Calculated properties

crystal, case, method, remark, result
α-cristobalite SiO2(101) with 4.9 single silanols per nm², "reaction O-W(NtBu)2(NMe2)* + H2 → O-WH(NtBu)2* + HNMe2 (co-reactant's ligand exchange; following O-H* + W(NtBu)2(NMe2)2 → O-W(NtBu)2(NMe2)* + HNMe2; the grafted W is bonded to one O of the surface), 1.63 nm² cell", HSE06-D3(BJ)//r2SCAN+rVV10, r2SCAN+rVV10 missed its lab check on barriers, activation barrier (from the adsorbed state) 1.39 eV; transition-state energy (relative to the separated reactants) 1.28 eV; reverse barrier (from the adsorbed products) 1.67 eV
Si(100)-(2×1):H with one H per dimer atom, "etch step (*Si)2(*SiH)Si• + CH3F(g) → (*Si)2(*SiH)SiF + CH3(g) (the dangling bond taking F from CH3F), supercell cross-section 1.18 nm²", r2SCAN+rVV10, this method missed its lab check on barriers; semilocal DFT tends to lower or remove radicals' barriers, "activation barrier (from the adsorbed state) 0.80 eV; transition-state energy (relative to the separated reactants) 0.57 eV; reverse barrier (from the adsorbed products) 1.72 eV; overall barrier (largest rise from any state to a later one, desorption included) 0.80 eV"